compound & space group & case & functional & RPA-corrected gallium vacancy formation energy [eV] \\
\hline
Ga2AlN3 & Imm2 & neutral Ga vacancy & r2SCAN with the RPA's correction & 8.12 \\